Computed values

bilayer with WSTe on top of MoTeS by HSE06 with r²SCAN's spin-orbit shift (remark: unreliable, as it has next to no gap) -> calculated band gap of the bottom layer 1.490 eV, calculated band gap of the top layer 1.649 eV
bilayer with PtSTe on top of MoS2 by HSE06 with r²SCAN's spin-orbit shift -> calculated band gap of the bottom layer 2.074 eV, calculated band gap of the top layer 1.230 eV
bilayer with WSTe on top of WSe2 by HSE06 with r²SCAN's spin-orbit shift -> calculated band gap of the bottom layer 1.720 eV, calculated band gap of the top layer 1.649 eV
CdI2 on HfSe2 by HSE06 with r²SCAN's spin-orbit shift -> calculated band gap of the bottom layer 1.132 eV, calculated band gap of the top layer 3.116 eV
bilayer with In2Se3-tet on top of SnSe2 by HSE06 with r²SCAN's spin-orbit shift (remark: unreliable, as it has next to no gap) -> calculated band gap of the bottom layer 1.452 eV, calculated band gap of the top layer 1.504 eV
bilayer with HfS2 on top of MoSi2N4 by HSE06 with r²SCAN's spin-orbit shift -> calculated band gap of the bottom layer 2.396 eV, calculated band gap of the top layer 2.007 eV
bilayer with CdI2 on top of GaS by HSE06 with r²SCAN's spin-orbit shift -> calculated band gap of the bottom layer 3.297 eV, calculated band gap of the top layer 3.116 eV
bilayer with PtTe2 on top of Mo0.5W0.5Se2 by HSE06 with r²SCAN's spin-orbit shift -> calculated band gap of the bottom layer 1.759 eV, calculated band gap of the top layer 0.646 eV
bilayer with ZrNCl on top of MoSi2N4 by HSE06 with r²SCAN's spin-orbit shift -> calculated band gap of the bottom layer 2.396 eV, calculated band gap of the top layer 2.881 eV
In2Se3-oct on CdI2 by HSE06 with r²SCAN's spin-orbit shift -> calculated band gap of the bottom layer 3.116 eV, calculated band gap of the top layer 1.504 eV
bilayer with MoSi2N4 on top of In2Se3-oct by HSE06 with r²SCAN's spin-orbit shift -> calculated band gap of the bottom layer 1.504 eV, calculated band gap of the top layer 2.396 eV
SiH on ZrS3 by HSE06 with r²SCAN's spin-orbit shift -> calculated band gap of the bottom layer 2.013 eV, calculated band gap of the top layer 2.907 eV
MoSe2 on PtSe2 by HSE06 with r²SCAN's spin-orbit shift -> calculated band gap of the bottom layer 1.741 eV, calculated band gap of the top layer 1.795 eV
bilayer with phosphorene on top of SnSe2 by HSE06 with r²SCAN's spin-orbit shift (remark: unreliable, as it has next to no gap) -> calculated band gap of the bottom layer 1.452 eV, calculated band gap of the top layer 1.554 eV
bilayer with HfS2 on top of MoO3 by HSE06 with r²SCAN's spin-orbit shift (remark: unreliable, as it has next to no gap) -> calculated band gap of the bottom layer 3.037 eV, calculated band gap of the top layer 2.007 eV
bilayer with MoSTe on top of MoSeTe by HSE06 with r²SCAN's spin-orbit shift -> calculated band gap of the bottom layer 1.592 eV, calculated band gap of the top layer 1.490 eV
InSe on WSeS by HSE06 with r²SCAN's spin-orbit shift -> calculated band gap of the bottom layer 1.904 eV, calculated band gap of the top layer 2.388 eV
WSi2N4 on CdPSe3 by HSE06 with r²SCAN's spin-orbit shift -> calculated band gap of the bottom layer 2.368 eV, calculated band gap of the top layer 2.730 eV
bilayer with WSi2N4 on top of In2Se3-tet by HSE06 with r²SCAN's spin-orbit shift -> calculated band gap of the bottom layer 1.504 eV, calculated band gap of the top layer 2.730 eV
MoSeTe on MoSe2 by HSE06 with r²SCAN's spin-orbit shift -> calculated band gap of the bottom layer 1.795 eV, calculated band gap of the top layer 1.592 eV
bilayer with ZrSSe on top of Mo0.25W0.75Se2 by HSE06 with r²SCAN's spin-orbit shift -> calculated band gap of the bottom layer 1.741 eV, calculated band gap of the top layer 1.376 eV
bilayer with MoSi2N4 on top of GeI2 by HSE06 with r²SCAN's spin-orbit shift -> calculated band gap of the bottom layer 2.665 eV, calculated band gap of the top layer 2.396 eV
bilayer with MgAl2S4 on top of HfNI by HSE06 with r²SCAN's spin-orbit shift -> calculated band gap of the bottom layer 1.367 eV, calculated band gap of the top layer 3.018 eV
bilayer with MoTeS on top of WSe2 by HSE06 with r²SCAN's spin-orbit shift -> calculated band gap of the bottom layer 1.720 eV, calculated band gap of the top layer 1.490 eV
bilayer with BiOBr on top of In2Se3-oct by HSE06 with r²SCAN's spin-orbit shift -> calculated band gap of the bottom layer 1.504 eV, calculated band gap of the top layer 3.083 eV
bilayer with HfSeS on top of MoTe2 by HSE06 with r²SCAN's spin-orbit shift -> calculated band gap of the bottom layer 1.367 eV, calculated band gap of the top layer 1.411 eV
bilayer with HfSe3 on top of ZrS2 by HSE06 with r²SCAN's spin-orbit shift -> calculated band gap of the bottom layer 1.981 eV, calculated band gap of the top layer 1.053 eV
bilayer with SnSe2 on top of HfS3 by HSE06 with r²SCAN's spin-orbit shift -> calculated band gap of the bottom layer 1.937 eV, calculated band gap of the top layer 1.452 eV
bilayer with Mo0.75W0.25Se2 on top of HfSe2 by HSE06 with r²SCAN's spin-orbit shift -> calculated band gap of the bottom layer 1.132 eV, calculated band gap of the top layer 1.776 eV
bilayer with Mo0.5W0.5Se2 on top of HfSe2 by HSE06 with r²SCAN's spin-orbit shift -> calculated band gap of the bottom layer 1.132 eV, calculated band gap of the top layer 1.759 eV
PtTeSe on Mo0.75W0.25S2 by HSE06 with r²SCAN's spin-orbit shift -> calculated band gap of the bottom layer 2.064 eV, calculated band gap of the top layer 1.131 eV
bilayer with In2Se3-tet on top of TeO2 by HSE06 with r²SCAN's spin-orbit shift -> calculated band gap of the bottom layer 3.665 eV, calculated band gap of the top layer 1.504 eV